[HISS] R-diniobium pentoxide: wavenumber of the lowest-lying optical phonon at the Brillouin zone centre (negative if imaginary) = 132.6 cm⁻¹
[HSE] La2Ru2GeSi (P4mm), at 6 GPa: wavenumber of the lowest-lying optical phonon at the Brillouin zone centre (negative if imaginary) = 106.0 cm⁻¹
[r²SCAN] CuMg2GaS4 (I-4): wavenumber of the lowest-lying optical phonon at the Brillouin zone centre (negative if imaginary) = 90.63 cm⁻¹
[GGA-PBEsol] MgCuO2 (Cmme), under uniaxial strain of -1.5% in the [010] direction: wavenumber of the lowest-lying optical phonon at the Brillouin zone centre (negative if imaginary) = 135.4 cm⁻¹
[GGA-PBEsol] BeZnGe2N4 (I-4): wavenumber of the lowest-lying optical phonon at the Brillouin zone centre (negative if imaginary) = 197.3 cm⁻¹, average electronic part of the relative permittivity = 5.704, n_∞ (orientational average) = 2.388, linear birefringence (e-ray index minus o-ray index) = 0.029
[GGA-PBEsol] Cs2HgClBr3 (Immm), -0.5% biaxial strain in the (100) plane: wavenumber of the lowest-lying optical phonon at the Brillouin zone centre (negative if imaginary) = 29.11 cm⁻¹, average electronic part of the relative permittivity = 3.815, n_∞ (orientational average) = 1.953
[r²SCAN] anhydrous calcium sulfate (Pmn2_1): wavenumber of the lowest-lying optical phonon at the Brillouin zone centre (negative if imaginary) = 91.17 cm⁻¹
[HSE] TiAgZn (P-6m2), at the lattice parameters of HfAgZn: wavenumber of the lowest-lying optical phonon at the Brillouin zone centre (negative if imaginary) = 60.28 cm⁻¹
[HSE] Ta2CoNi3 (R-3m): wavenumber of the lowest-lying optical phonon at the Brillouin zone centre (negative if imaginary) = 69.59 cm⁻¹
[PET-MAD-S 1.6 (machine-learned potential)] NaAu3TiS4 (P-43m): wavenumber of the lowest-lying optical phonon at the Brillouin zone centre (negative if imaginary) = 15.14 cm⁻¹
[r²SCAN] sphalerite-type cadmium(II) selenide, +1% isotropic strain within the (110) plane: wavenumber of the lowest-lying optical phonon at the Brillouin zone centre (negative if imaginary) = 160.2 cm⁻¹, average κ_L at room temperature = 9.012 W/m·K, directionally averaged lattice thermal conductivity at room temperature without isotope scattering = 9.311 W/m·K [observed: unstrained CdSe (wurtzite, P63mc): thermal conductivity 6.2 W/(m K) (single crystal)]
[HSE] Sn4BN3 (Pm-3m): wavenumber of the lowest-lying optical phonon at the Brillouin zone centre (negative if imaginary) = -83.15 cm⁻¹
[HSE] YCo2P2 (I4/mmm), -1.6% isotropic strain within the (100) plane: wavenumber of the lowest-lying optical phonon at the Brillouin zone centre (negative if imaginary) = 179.3 cm⁻¹
[PET-OMat-S (machine-learned potential)] Zr2AgAl2 (P4/mbm): wavenumber of the lowest-lying optical phonon at the Brillouin zone centre (negative if imaginary) = 73.18 cm⁻¹
[r2SCAN+D3(BJ)] HfSSe (P3m1), -1% isotropic strain within the (0001) plane: wavenumber of the lowest-lying optical phonon at the Brillouin zone centre (negative if imaginary) = 14.76 cm⁻¹
[r²SCAN] CaZrPbO5 (P-1), under uniaxial strain of -1.2% in the [100] direction: wavenumber of the lowest-lying optical phonon at the Brillouin zone centre (negative if imaginary) = 58.75 cm⁻¹, average electronic part of the relative permittivity = 4.755, n_∞ (orientational average) = 2.181
[GGA-PBEsol] MgHgZnS3 (P3m1): wavenumber of the lowest-lying optical phonon at the Brillouin zone centre (negative if imaginary) = 35.17 cm⁻¹
[vdW-DF2] IrPSe (P2_13): wavenumber of the lowest-lying optical phonon at the Brillouin zone centre (negative if imaginary) = 116.4 cm⁻¹
[GGA-PBEsol] BeGeP2 (I-42d): wavenumber of the lowest-lying optical phonon at the Brillouin zone centre (negative if imaginary) = 132.1 cm⁻¹, average κ_L at room temperature = 55.98 W/m·K, lattice thermal conductivity κ_⊥ (normal to c) at room temperature = 55.75 W/m·K, lattice contribution to the c-axis thermal conductivity at room temperature = 56.44 W/m·K, directionally averaged lattice thermal conductivity at room temperature without isotope scattering = 66.89 W/m·K
[GGA-PBEsol] ordered Hg0.2Zn0.8Te (I-4m2), under +2.4% shear between [100] and [001]: wavenumber of the lowest-lying optical phonon at the Brillouin zone centre (negative if imaginary) = 25.00 cm⁻¹
[r²SCAN] ordered Si0.5Sn0.25Ge0.25 (Cc): wavenumber of the lowest-lying optical phonon at the Brillouin zone centre (negative if imaginary) = 79.44 cm⁻¹
[GGA-PBEsol] HfAl2Mn3 (P4/mmm) (remark: doubtful: it relaxed to a cell whose proportions differ from the given one's by over 8%): wavenumber of the lowest-lying optical phonon at the Brillouin zone centre (negative if imaginary) = 119.7 cm⁻¹
[optPBE-vdW] beta-mercury(II) sulfide, +3% isotropic strain within the (001) plane: wavenumber of the lowest-lying optical phonon at the Brillouin zone centre (negative if imaginary) = 131.5 cm⁻¹
[GGA-PBEsol] SrSiTeO6 (P-6c2): wavenumber of the lowest-lying optical phonon at the Brillouin zone centre (negative if imaginary) = 63.81 cm⁻¹, average electronic part of the relative permittivity = 3.417, n_∞ (orientational average) = 1.848, linear birefringence (e-ray index minus o-ray index) = -0.166
[r²SCAN] YHfGe (P4/nmm): wavenumber of the lowest-lying optical phonon at the Brillouin zone centre (negative if imaginary) = 106.8 cm⁻¹
[PET-OMAD-S (machine-learned potential)] W8NbMo (P-1), -1.5% isotropic strain within the (001) plane: wavenumber of the lowest-lying optical phonon at the Brillouin zone centre (negative if imaginary) = 133.4 cm⁻¹
[DFT-LDA] LuRu3B (Pm-3m): wavenumber of the lowest-lying optical phonon at the Brillouin zone centre (negative if imaginary) = -54.56 cm⁻¹
[GGA-PBEsol] Na3H2At (I4/mmm), +1% isotropic strain within the (001) plane: wavenumber of the lowest-lying optical phonon at the Brillouin zone centre (negative if imaginary) = 62.00 cm⁻¹, average electronic part of the relative permittivity = 3.834, n_∞ (orientational average) = 1.958, linear birefringence (e-ray index minus o-ray index) = 0.018
[MACE-MPA-0 (machine-learned potential)] tricobalt nitride (P6_322), under uniaxial strain of +1.5% in the [0001] direction: wavenumber of the lowest-lying optical phonon at the Brillouin zone centre (negative if imaginary) = 109.8 cm⁻¹
[GGA-PBEsol] CaIrRh (Imma): wavenumber of the lowest-lying optical phonon at the Brillouin zone centre (negative if imaginary) = 76.36 cm⁻¹
[GGA-PBEsol] Rb2CaCl2I2 (I4/mmm), (001)-plane biaxial strain: +2%, cell clamped out of plane: wavenumber of the lowest-lying optical phonon at the Brillouin zone centre (negative if imaginary) = 29.71 cm⁻¹, average electronic part of the relative permittivity = 2.963, n_∞ (orientational average) = 1.721, linear birefringence (e-ray index minus o-ray index) = 0.043
[AM05] V3Al (P4/mmm): wavenumber of the lowest-lying optical phonon at the Brillouin zone centre (negative if imaginary) = 184.3 cm⁻¹